formula	method	valence offset (film less substrate) [eV]	conduction offset (film less substrate) [eV]
tetragonal NbO2(121)/orthorhombic CsS(010) heterojunction	r2SCAN+rVV10 with HSE06 band edges	0.64	-0.55